Simulation summary

| Formula | Space group | Case | Theory | Remark | Result |
|---|---|---|---|---|---|
| hafnium oxide (HfO₂) | Pca2₁ | Oᵢ center, charge -1, spin 1/2, about C1 symmetry, nucleus: Hf with 8 O at 2.06 to 2.49 Å, 2.1 Å from the atom with the most spin | hybrid DFT (HSE06) | this charge is never the stable one; the electron may be partly the host's own | spin density integrated over the atom's Voronoi cell -0.013 electrons; local s-channel spin population (PAW-sphere projection) -0.001 electrons; p contribution to the site's PAW-sphere spin magnetisation -0.001 electrons; d-projected spin magnetization within the atom's PAW sphere -0.013 electrons |
| Al-terminated RuAl(100) with an adlayer of NH₂ | - | 1.07 nm² cell | rev-vdW-DF2 | not checked against measurements | average formation energy per adsorbate at a coverage of 0.9 nm⁻², relative to gas-phase NH₃ and H₂ -1.09 eV; average formation energy per adsorbate at a coverage of 3.7 nm⁻², relative to gas-phase NH₃ and H₂ -1.03 eV; average formation energy per adsorbate at a coverage of 5.6 nm⁻², relative to gas-phase NH₃ and H₂ -0.97 eV; average formation energy per adsorbate at a coverage of 7.4 nm⁻², relative to gas-phase NH₃ and H₂ -0.92 eV; average formation energy per adsorbate at a coverage of 12.1 nm⁻², relative to gas-phase NH₃ and H₂ -0.55 eV; average formation energy per adsorbate at a coverage of 14.9 nm⁻², relative to gas-phase NH₃ and H₂ -0.15 eV |
| Pd₅SnSi | P4/mmm | r2SCAN structure | LAK + Boltzmann transport with a constant mean free path | not checked against measurements | [ρ(B) − ρ(0)]/ρ(0) (orbital, B ⊥ J, mean of three axes, Bλ = 100 T nm) 3.1 %; [ρ(B) − ρ(0)]/ρ(0) (orbital, B ⊥ J, mean of three axes, Bλ = 1000 T nm) 64 %; longitudinal orbital MR (three-axis average, field × mean free path = 100 T nm) 0.80 %; longitudinal orbital MR (three-axis average, field × mean free path = 1000 T nm) 18 % |
| hafnium monosilicide (HfSi) | Pnma | vacancies created by randomly removing Hf atoms, 6.2 per 100 lattice sites, or 12% of the Hf sites | DFT (PBEsol) | - | calculated density 9.27 g/cm^3; volume change relative to the perfect crystal with the same number of lattice sites (uncertainty at least 0.5 percentage points) -1.1 % |
| Os₄Al₁₃ | C2/m | r2SCAN structure, axes b < c < a | LAK | - | ⟨vF⟩ 5.03 ×10⁵ m/s |
| Ga-Zn-O in the amorphous phase (Ga:Zn at. ratio 2:1) | - | metal with the most spin at an O vacancy (charge +1) | HSE06 on r2SCAN geometries | not checked against measurements; a learned potential made the glass; this method's Ga and In couplings were 30 to 70% too small in two measured radicals; the isotropic part lacks core polarization; such forms are almost never the stable ones; some sites may ionize in a larger cell | isotropic ⁶⁹Ga hyperfine coupling (mean over 23 sites where that is Ga) 2024 MHz; isotropic ⁶⁹Ga hyperfine coupling (lowest of 23 sites where that is Ga) 967 MHz; isotropic ⁶⁹Ga hyperfine coupling (highest of 23 sites where that is Ga) 3450 MHz; scatter (1σ) of the isotropic ⁶⁹Ga hyperfine coupling (over 23 sites where that is Ga) 785 MHz; isotropic ⁶⁹Ga hyperfine coupling (mean over the 20 sites where it's bonded to 3 O) 2116 MHz; isotropic ⁶⁹Ga hyperfine coupling (mean over the 3 sites where it's bonded to 4 O) 1411 MHz |
| gaseous MoBr(CO)2⁺ | - | triplet, cation of: bromodicarbonylmolybdenum | ωB97M-V//ωB97X-D3(BJ) | a ground state's spin is unsure | ΔE_elec (quintet − triplet) 0.13 eV |
| wurtzite GaN | P63mc | Si on Ga's site next to interstitial F, charge 0 | DFT (r2SCAN) | - | q_Bader(Ga) averaged over 2 atoms 3.4 Å from the defect center 1.62 e; q_Bader(Ga) for one atom 3.5 Å from the defect center 1.61 e; q_Bader(Ga) averaged over 2 atoms 4.8 Å from the defect center 1.61 e |
| gas-phase dissociation SiMe3(vinyl) → SiMe2(vinyl) + CH3 | - | - | r2SCAN-D4//ωB97X-D3(BJ) | not checked against measurements | bond dissociation energy at 0 K 3.50 eV |
| gas-phase reaction Ru(CH2CHCH2)2(cod) → Ru(cyclo[CH2CH2CHCHCH2CHCHCH])(CH2CHCH2) + CH3CHCH2 | - | cod: 1,5-cyclooctadiene | transition-state theory on PBE0-D3(BJ) with Lindemann falloff | the same calculation in ωB97M-V missed its lab check on main-group rates | common logarithm of the gas-phase rate coefficient in s⁻¹ at 300 °C, N₂ pressure 100 Pa -8.4 |
| migration of the Cl atom deeper into NiSi₂ at its Si-terminated (111) surface | - | 2.0 Cl atoms/nm², from its most stable site on the surface to that up to 2.58 Å deep | BEEF-vdW on rescaled rev-vdW-DF2 geometries | not checked against measurements; a lower route may have been missed; the saddle leads to a state with a displaced host atom | overall activation energy (no ZPE) 5.94 eV |
| pair of neutral Cl and Ga atoms in vacuum | - | lowest electronic state found, relative to the separate atoms | scalar-relativistic Hartree-Fock | not checked against measurements | V(r = 1.1 Å) 53.05 eV; V(r = 1.2 Å) 34.35 eV; V(r = 1.3 Å) 21.41 eV; V(r = 1.4 Å) 12.55 eV; V(r = 1.5 Å) 6.572 eV; V(r = 1.6 Å) 2.607 eV |
| boron-doped Hf₀.₅Zr₀.₅O₂ in the polar Pca2_1 phase, B on 12.5% of cation sites with compensating V_O on 3.12% of O sites | - | stress-free, one quasi-random Hf14Zr14B4O62 cell, single domain, axis 1 the long one and 3 along the polarization as counted from fluorite | DFT (PBEsol) | not checked against measurements | elastic constant C44 59 GPa; elastic constant C55 58 GPa; elastic constant C66 66 GPa |
| aqueous equilibrium [AsO3(OH)]²⁻ ⇌ [AsO4]³⁻ + H⁺ | - | - | ωB97M-V/SMD//B3LYP-D4 with 12 explicit outer waters | this method missed its lab check; the method's mean absolute error on like measurements is 1.6 log units | pK_a at 25 °C 13.0; standard molar Gibbs energy of reaction at 25 °C 74.0 kJ/mol |
| SiO₂ on fully strained Si₀.₇₅Ge₀.₂₅(001) (a∥ = a_Si) | - | Si dangling bond (backed by two Si and one Ge, a centre of the Pb family) near the interface, 0.9 Å into the Si0.75Ge0.25 from interface 1, total charge 0, reaction: Si-H + HCl → Si-Cl + H2 | RPBE + transition-state theory with a kT/h prefactor | one path at one site in one model; not checked against measurements | decadic logarithm of the forward rate constant in 1/s, corrected for zero-point energy, at 125 °C 3.5; decadic logarithm of the forward rate constant in 1/s, corrected for zero-point energy, at 400 °C 7.6; log10 of the ZPE-corrected reverse rate constant in s⁻¹ at 125 °C -7.7; log10 of the ZPE-corrected reverse rate constant in s⁻¹ at 400 °C 1.0 |
| Ga₂O₃ (amorphous) | - | O atom (bonded to 3 Ga; 3.97 Å from the defect) at interstitial H (charge -1; as a hydroxyl; nearest metals Ga at 2.4 Å, Ga at 2.7 Å, Ga at 3.6 Å, Ga at 3.7 Å and Ga at 3.7 Å) | LAK on r2SCAN geometries | such values missed their lab check; a learned potential made the glass; metals trap two of the electrons, and in HSE06 such forms are almost never as stable as charge +1 | nuclear quadrupole coupling constant C_Q of ¹⁷O 4.65 MHz |
| amorphous In-Ga-Zn oxide (In:Ga:Zn = 1:1:4) | - | O atom (of those within 4 Å) whose 1s level changes most at an O vacancy holding two H (charge 0) | LAK ΔSCF on r2SCAN geometries | not checked against measurements; a learned potential made the glass; some sites include a lasting rearrangement of the glass | average O 1s chemical shift from the mean oxygen binding energy in the defect-free film (4 sites) -0.01 eV; O 1s core-level binding energy shift relative to the O average in the defect-free film (minimum over 4 sites) -0.41 eV; O 1s chemical shift with respect to the average O 1s binding energy in the defect-free film, highest of 4 sites 0.45 eV; 1σ spread of the O 1s core-level binding-energy shift over 4 sites 0.36 eV |
| aqueous half-reaction [Co(C2H8N2)(H2O)4]³⁺ + e⁻ ⇌ [Co(C2H8N2)(H2O)4]²⁺ | - | ligand, in any protonation state: ethylenediamine | r2SCAN-D4/SMD//B3LYP-D4 with no outer waters and a literature proton hydration energy | the same calculation in ωB97M-V/SMD missed its lab check; the method's mean absolute error on like measurements is 0.26 V | E° vs SHE 1.05 V |
| Al₅W | P6₃22 | random substitution of aluminum by tungsten, 6.2 per 100 lattice sites, or 8% of the Al sites | DFT (PBEsol) | - | root mean square deviation (RMSD) of atomic positions from the lattice sites 0.08 Å; largest principal strain against the perfect crystal at equal volume (in any cell, uncertain by up to 2 points) 1.0 % |
| Ru (0001), bare | - | 2,2,6,6-tetramethyl-3,5-heptanedione (enol) adsorbed, 1.57 nm² cell | rev-vdW-DF2//r2SCAN+rVV10 | this method missed its lab check on desorption | adsorption energy of the intact molecule, negative when bound -1.90 eV |
| Mo(110) with one threefold-site O atom per two top-layer Mo atoms (2×1 periodicity) | - | surface Mo atom (bonded to 2 O and 10 Mo, and to Cl of the adsorbate; 1.2 Å below the adsorbate-free surface's top heavy atom; one of 2 alike) beside reacted HfCl4 (split into Cl3Hf (on Mo and O) and Cl (on Mo)), coverage 0.89 per nm² | PBEsol ΔSCF on r2SCAN+rVV10 geometries | its lab check passed, but had no case like this; other products may be lower | EB(Mo 3d5/2) (EF = 0, calibrated to one experimental line) 228.26 eV; Mo 3d5/2 BE shift from the substrate signal 0.36 eV |
| thermal ALD of Ir on Ir(111) from Ir(acac)3, then CH3CH(CH3)OH | - | doses: 10 Pa for 2 s then 100 Pa for 10 s, with 5 s purges, acac: acetylacetonate | a mean-field microkinetic model on rev-vdW-DF2 (worse than guessing on published processes) | this model missed its lab check; the model has no sink for the precursor's carbon, so any that stays limits growth; no growth of Ir, with solid C favoured; that may be false, as this functional puts deposition too far uphill | net number of Ir atoms deposited per unit area per cycle at 100 °C 0.00 atoms/nm²; net number of Ir atoms deposited per unit area per cycle at 200 °C 0.00 atoms/nm²; net number of Ir atoms deposited per unit area per cycle at 300 °C 0.00 atoms/nm²; net number of Ir atoms deposited per unit area per cycle at 400 °C 0.00 atoms/nm² |
| amorphous InGaZnO4 (cooled at 270 K/ps) | - | Zn atom (bonded to 5 O; 2.53 Å from the defect) at an O vacancy holding two H (charge +2; as one H on metal and a hydroxyl; the missing O was bonded to 2 In and 1 Ga; nearest metals Ga at 1.8 Å, In at 2.4 Å, Zn at 2.9 Å, In at 3.0 Å and In at 3.7 Å) | LAK on r2SCAN geometries | such values missed their lab check; a learned potential made the glass | ⁶⁷Zn quadrupole coupling constant (C_Q) 12.7 MHz |
| α-cristobalite SiO₂(101) slab with single (Q3) silanols at a coverage of 4.9 nm⁻² | - | C atom (in C4H11NSi; bonded to 3 H and N; one of 2 alike) of the adsorbed product of the step O-SiMe2(NMe2)* + H → O-SiMe(NMe2)(CH2)* + H2 (earlier: SiMe2(NMe2)2 binds at O-H and loses NMe2 as HNMe2), coverage 0.61 per nm² | r2SCAN ΔSCF on r2SCAN+rVV10 geometries | not checked against measurements; the product may have lower forms | C 1s core-level shift with respect to C bound to 3 H and N in gaseous bis(dimethylamino)dimethylsilane 0.20 eV; C 1s core-electron binding-energy shift excluding final-state effects, relative to C coordinated by 3 H and N in gas-phase SiMe₂(NMe₂)₂ 0.83 eV; C 1s core-level shift due to final-state relaxation (reference: carbon attached to 3 H and one N in an isolated SiMe2(NMe2)2 molecule) -0.63 eV |